{"compound": "O-substituted AlAs (F-43m, 3.12% O occupancy on the As site, 6.8×10²⁰ cm⁻³)", "system": "ordered neutral dopants, r2SCAN lattice parameters of the pristine host, site symmetry 3m, spin-orbit coupling neglected", "method": "TASK on r2SCAN geometries", "remark": "not checked against measurements; other states lie between the host-like edges", "calculated gap between the doped cell's filled and empty bands (at the sampled k-points) [eV]": 1.017}
{"compound": "ZnSe (F-43m) with Ga on 3.12% of the Zn sites (6.9×10²⁰ cm⁻³)", "system": "periodic array of neutral dopants, at the undoped r2SCAN lattice, no spin-orbit coupling", "method": "LAK on r2SCAN geometries", "remark": "not checked against measurements; a negative gap means that bands overlap; its carriers are neither clearly free nor bound", "calculated gap between the doped cell's filled and empty bands (at the sampled k-points) [eV]": -0.102}